[r²SCAN] LiPtIn2 (space group No. 225): mean atoms-in-molecules (AIM) charge on Li = 0.86 e, mean atoms-in-molecules (AIM) charge on Pt = -1.54 e, mean atoms-in-molecules (AIM) charge on In = 0.34 e